Calculated properties

## Si diffusion along the Σ5 (210)[001] symmetric tilt grain boundary in fcc Rh
RPBE results
remark: the same calculation in r2SCAN missed its lab check
Si–V pair migration energy along [001] (Rh sites): 1.07 eV
Si–V pair migration energy along [1-20] (Rh sites): 1.53 eV
Si interstitial/interstitialcy migration energy, [001] direction: 1.33 eV
Si interstitial/interstitialcy migration energy, [1-20] direction: 2.01 eV